First-principles data

Within AM05, orthorhombic WCrFe (Imma) is found to have an electronic DOS in a window of about ±0.2 eV centered on the Fermi energy of 1.181 states/eV per atom.